Simulation summary

At the r2SCAN+U level, kukharenkoite-(Ce) (Ba2Ce(CO3)3F) shows a carbon 2p occupation number per atom of 1.3, a centroid of the occupied C 2p PDOS (E_VBM = 0) of -7.72 eV, an oxygen 2p occupation number per atom of 4.7, a centroid of the occupied O 2p PDOS (E_VBM = 0) of -4.86 eV, a fluorine 2p occupation number per atom of 5.6 and a centroid of the occupied F 2p PDOS (E_VBM = 0) of -5.05 eV.
At the r2SCAN+rVV10 level, monoclinic CrSb2Se4 (space group No. 12) shows a volume per atom of 25.5 Å³/atom.
According to HSE, monoclinic C10H10Cl2N2S2Zn (space group No. 15) has a calculated bandgap energy of 3.29 eV.
At the r2SCAN+rVV10 level, orthorhombic Sr2BiSbSe5 (space group No. 36) shows a bismuth 6s occupation number per atom of 2.0, a centroid of the occupied Bi 6s PDOS (E_VBM = 0) of -11.38 eV, a bismuth 6p occupation number per atom of 2.3, an antimony 5s occupation number per atom of 1.9, a centroid of the occupied Sb 5s PDOS (E_VBM = 0) of -9.15 eV and an antimony 5p occupation number per atom of 2.5.
According to r²SCAN, orthorhombic La2GaSn (space group No. 38) has a density of states at the Fermi energy including spin-orbit interaction of 0.45 per eV per atom.
At the r²SCAN level, monoclinic Hf2PdAu6 (space group No. 12) shows an ε2 at 0.5 eV excluding the intraband (Drude) term of 59, an ε2 at 0.75 eV excluding the intraband (Drude) term of 36, an ε2 at 1 eV excluding the intraband (Drude) term of 34, an ε2 at 1.25 eV excluding the intraband (Drude) term of 27, an ε2 at 1.5 eV excluding the intraband (Drude) term of 23 and an ε2 at 2 eV excluding the intraband (Drude) term of 19.
At the r²SCAN level, trigonal CaLaPt2As2 (space group No. 164) shows an EFG tensor eigenvalue Vzz for Ca of -0.50 ×10²¹ V/m², a (Vxx − Vyy)/Vzz at the Ca site of 0.00, an absolute value of the nuclear quadrupole coupling constant of calcium of 0.491 MHz, a highest NQR transition frequency for Ca of 0.105 MHz, an EFG tensor eigenvalue Vzz for La of -1.38 ×10²¹ V/m² and a (Vxx − Vyy)/Vzz at the La site of 0.00.
According to r²SCAN, Sc6Zn5 (space group Immm) has a mean imaginary part of the interband dielectric function from 800 to 2500 nm of 27.
According to r²SCAN, tetragonal Sc2NbNi9 (space group No. 123) has a R(450 nm) of 62 %, a R(550 nm) of 63 %, a R(633 nm) of 63 % and a R(650 nm) of 64 %.
At the r2SCAN+rVV10 level, monoclinic CdGaIBr4 (space group No. 12) shows a mean net atomic charge of Cd from Bader analysis of 0.93 e, a mean net atomic charge of Ga from Bader analysis of 1.40 e, a mean net atomic charge of I from Bader analysis of -0.35 e and a mean net atomic charge of Br from Bader analysis of -0.50 e.
At the r²SCAN level, trigonal ordered K1.5Na0.5BeF4 (space group No. 164) shows an effective mass of holes in the a–b plane of 37 m0 and a hole mass parallel to the c-axis of 11 m0.
At the r²SCAN level, CsFePaN3 (space group P21/m) shows an EFG tensor eigenvalue Vzz for Cs of -14.9 ×10²¹ V/m², a (Vxx − Vyy)/Vzz at the Cs site of 0.31, an absolute value of the nuclear quadrupole coupling constant of cesium of 1.23 MHz, a highest NQR transition frequency for Cs of 0.262 MHz, an EFG tensor eigenvalue Vzz for Fe of 5.28 ×10²¹ V/m² and a (Vxx − Vyy)/Vzz at the Fe site of 0.24.
According to r²SCAN, orthorhombic LaNiAg (space group No. 63) has an orbital-resolved DOS at EF for La 5d (eV⁻¹ per La atom) of 0.96, an orbital-resolved DOS at EF for La 4f (eV⁻¹ per La atom) of 0.090, an orbital-resolved DOS at EF for Ni 3d (eV⁻¹ per Ni atom) of 0.51 and an orbital-resolved DOS at EF for Ag 4d (eV⁻¹ per Ag atom) of 0.034.
At the r²SCAN level, hexagonal ThTiSi3 (space group No. 194) shows a density of electronic states at εF of 0.53 per eV per atom.
According to r2SCAN shifted to the HSE06 gap, monoclinic GaAsO4·H2O (space group No. 15) has a direct absorption onset at α = 1 μm⁻¹ of 5.74 eV, a calculated absorption onset relative to the band gap of 0.57 eV, a direct absorption onset at α = 10 μm⁻¹ of 6.47 eV, a direct-transition absorption coefficient α(589 nm) of 0.00 per μm and a photovoltaic efficiency limit of a 0.5 μm film from direct optical transitions of 0.0 %.
At the r2SCAN+rVV10 level, monoclinic C8H7KS2 (space group No. 14) shows an EFG tensor eigenvalue Vzz for K of 0.79 ×10²¹ V/m², a (Vxx − Vyy)/Vzz at the K site of 0.64, an absolute value of the nuclear quadrupole coupling constant of potassium of 1.16 MHz and a highest NQR transition frequency for K of 0.616 MHz.
At the r²SCAN level, tetragonal Hf5PdZn4 (space group No. 123) shows an unscreened plasma frequency of 2.49 eV, a √⟨v_F²⟩ of 3.30 ×10⁵ m/s, a ρ0λ product of 29.4 ×10⁻¹⁶ Ω m², a lowest free-carrier plasma energy of 1.46 eV, a plasma frequency along the direction where it is highest of 2.87 eV and a resistivity–mean free path product along the best axis of 22.6 ×10⁻¹⁶ Ω m².
At the r²SCAN level, orthorhombic Ca3Cu6Sn5 (space group No. 71) shows an unscreened free-electron (Drude) plasma energy of 4.05 eV, a lowest principal unscreened plasma frequency of 3.38 eV, a lowest plasmon excitation energy of 13.07 eV, a −ε′/ε″ (633 nm) of 0.25, an absorptance averaged over the solar spectrum in the opaque limit of 41 % and a visible transmittance T_vis at a film thickness of 10 nm of 26 %.
At the r²SCAN level, Sr3Au3In8 (space group C2/m) shows a ΔHf of -0.54 eV atom⁻¹.
At the r²SCAN level, orthorhombic SrPt2Sn4 (space group No. 62) shows a density of electronic states at εF of 0.46 per eV per atom.
At the r2SCAN+rVV10 level, tetragonal CsSrBi (space group No. 129) shows an E(VB) − E(VB−1) of 0.00 eV.
According to r2SCAN+rVV10, CsLiYCl5 (space group C2/c) has an electron DOS mass mde of 4.1 m0, an effective density of states for electrons at T = 300 K of 2.1e+20 per cm³, a spacing of the two lowest CBs of 0.09 eV, a hole effective mass of 11 m0, a m*_DOS,h of 16 m0 and an effective density of states at the valence band edge at 300 K of 1.7e+21 per cm³.
According to r²SCAN, monoclinic Sc6IrAl3 (space group No. 11) has a calculated Eg (with SOC) of 0.00 eV.
According to r²SCAN, monoclinic Na2ZnSn3 (space group No. 8) has an orbital-resolved DOS at EF for Zn 3d (eV⁻¹ per Zn atom) of 0.006, an orbital-resolved DOS at EF for Sn 5s (eV⁻¹ per Sn atom) of 0.043 and an orbital-resolved DOS at EF for Sn 5p (eV⁻¹ per Sn atom) of 0.28.
At the r2SCAN+rVV10 level, rock-salt TlBr (space group Fm-3m) shows an E(VB) − E(VB−1) of 1.64 eV.
At the r²SCAN level, triclinic RaHgAs2O7 (space group No. 2) shows a first-neighbor distance r(As–O) of 1.65 Å, a first-neighbor distance r(Hg–O) of 2.15 Å and a first-neighbor distance r(Ra–O) of 2.80 Å.
According to HSE, C2H7O8PSr (space group P21/c) has a calculated smallest direct gap of 6.98 eV and a calculated Eg (with SOC) of 6.88 eV.
According to r²SCAN, orthorhombic Y12Cu5In (space group No. 71) has a mean net atomic charge of Y from Bader analysis of 1.07 e, a mean net atomic charge of Cu from Bader analysis of -2.06 e and a mean net atomic charge of In from Bader analysis of -2.60 e.
At the r²SCAN level, tetragonal Hf4TaZn3 (space group No. 123) shows a mean net atomic charge of Hf from Bader analysis of 1.02 e, a mean net atomic charge of Ta from Bader analysis of -0.85 e and a mean net atomic charge of Zn from Bader analysis of -1.08 e.
At the r2SCAN+rVV10 level, rhombohedral K3NpPu3Se8 (space group No. 166) shows a first-neighbor distance r(Np–Se) of 2.84 Å, a first-neighbor distance r(Pu–Se) of 2.93 Å and a first-neighbor distance r(K–Se) of 3.30 Å.
At the r²SCAN level, tetragonal ordered Fe2CoGe0.5Si0.5 (space group No. 115) shows a volume per atom of 11.2 Å³/atom.
At the r²SCAN level, tetragonal Y2Ru2In (space group No. 127) shows a mean imaginary part of the interband dielectric function from 800 to 2500 nm of 34.